r2SCAN run on Ti₄CuInN₂ in P6̄m2, hexagonal finished: interband ε2 (0.5 eV) = 36, interband ε2 (0.75 eV) = 42, interband ε2 (1 eV) = 47, interband ε2 (1.25 eV) = 32, interband ε2 (1.5 eV) = 24, interband ε2 (2 eV) = 19
r2SCAN run on Mg₂Ir₂Ge in C2/c, monoclinic finished: interband ε2 (3 eV) = 13, interband ε2 (5 eV) = 7.6
r2SCAN run on Mg5Ge2Bi2 in Cmce finished: interband ε2 (3 eV) = 23, interband ε2 (5 eV) = 6.0
r2SCAN run on Ti₆RuRh₅ in Immm, orthorhombic finished: interband ε2 (3 eV) = 22, interband ε2 (5 eV) = 13
r2SCAN run on Ti₄In₃ in P6/mmm, hexagonal finished: interband ε2 (3 eV) = 10, interband ε2 (5 eV) = 16
r2SCAN run on La₃Pt₄Zn₇ in C2/m, monoclinic finished: interband ε2 (3 eV) = 11, interband ε2 (5 eV) = 6.6
r2SCAN run on Co3Ga2Al in P4/mmm finished: interband ε2 (0.5 eV) = 23, interband ε2 (0.75 eV) = 21, interband ε2 (1 eV) = 22, interband ε2 (1.25 eV) = 22, interband ε2 (1.5 eV) = 19, interband ε2 (2 eV) = 16
r2SCAN run on Sr₂Ni₄InGe₃ in P4̄m2, tetragonal finished: interband ε2 (0.5 eV) = 72, interband ε2 (0.75 eV) = 49, interband ε2 (1 eV) = 30, interband ε2 (1.25 eV) = 22, interband ε2 (1.5 eV) = 16, interband ε2 (2 eV) = 11
r2SCAN run on La₂Pt₄GaSi₃ in P4̄m2, tetragonal finished: interband ε2 (0.5 eV) = 68, interband ε2 (0.75 eV) = 45, interband ε2 (1 eV) = 31, interband ε2 (1.25 eV) = 25, interband ε2 (1.5 eV) = 16, interband ε2 (2 eV) = 12
r2SCAN run on Pd5Al in P-62m finished: interband ε2 (3 eV) = 11, interband ε2 (5 eV) = 5.5
r2SCAN run on CrFe₂Ni₉ in P4/mmm, tetragonal finished: interband ε2 (0.5 eV) = 54, interband ε2 (0.75 eV) = 70, interband ε2 (1 eV) = 40, interband ε2 (1.25 eV) = 45, interband ε2 (1.5 eV) = 43, interband ε2 (2 eV) = 32
r2SCAN run on Mg₄IrPtGe₂ in P6̄m2, hexagonal finished: interband ε2 (0.5 eV) = 12, interband ε2 (0.75 eV) = 23, interband ε2 (1 eV) = 16, interband ε2 (1.25 eV) = 19, interband ε2 (1.5 eV) = 12, interband ε2 (2 eV) = 17
r2SCAN+rVV10 run on Sc₃Bi₂Se in C2/m, monoclinic finished: interband ε2 (0.5 eV) = 8.4, interband ε2 (0.75 eV) = 11, interband ε2 (1 eV) = 11, interband ε2 (1.25 eV) = 12, interband ε2 (1.5 eV) = 13, interband ε2 (2 eV) = 12
r2SCAN run on Cu₁₅Al₄Sn in P4/mmm, tetragonal finished: interband ε2 (0.5 eV) = 58, interband ε2 (0.75 eV) = 20, interband ε2 (1 eV) = 7.2, interband ε2 (1.25 eV) = 4.6, interband ε2 (1.5 eV) = 4.4, interband ε2 (2 eV) = 6.8
r2SCAN run on YIrB₄ in Pbam, orthorhombic finished: interband ε2 (3 eV) = 14, interband ε2 (5 eV) = 11
r2SCAN run on Y₃AgGa₃ in C2/m, monoclinic finished: interband ε2 (0.5 eV) = 52, interband ε2 (0.75 eV) = 47, interband ε2 (1 eV) = 37, interband ε2 (1.25 eV) = 29, interband ε2 (1.5 eV) = 19, interband ε2 (2 eV) = 13